Simulation summary

crystal; symmetry; system; functional; remark; result
Mg6ZnO7; R-3m; under 2 GPa; DFT-PBEsol; -; "lowest Γ-point phonon frequency excluding acoustic modes (imaginary reported as negative) 94.30 cm^-1; direction-averaged lattice contribution to the thermal conductivity at 300 K 17.54 W/(m·K); phonon thermal conductivity κ_ph in the plane normal to c at 300 K 21.04 W/(m·K); lattice thermal conductivity in the c direction at 300 K 10.54 W/(m·K); directionally averaged lattice thermal conductivity at 300 K without isotope scattering 18.70 W/(m·K)"
CoNiCuAl2; P3m1; +3% shear strain between [0001] and [1-100]; DFT-r2SCAN; without LO-TO splitting; top zone-centre optical mode 409 cm^-1
Pd3Cu; P4/mmm; -; DFT-PBEsol; -; "DOS within ~0.4 eV of E_F 1.377 states/eV per atom; Γ-point frequency of the computational cell's topmost phonon branch 240.1 cm^-1"
MgAlGaSnAs4; I-4; -; DFT-r2SCAN; -; volume per atom 25.1 Å³/atom